exit-channel complex of the gas-phase Si(OCH3)3(CH2CH2CH3) + SiCl(OSiH3)3 → SiCl(OCH3)2(CH2CH2CH3) + Si(OCH3)(OSiH3)3 reaction, singlet; second reactant: a molecular model of a chloride; surface modeled: silica | ωB97M-V//ωB97X-D3(BJ) (remark: not checked against measurements) | enthalpy at 298 K relative to the separated reactants -48.5 kJ/mol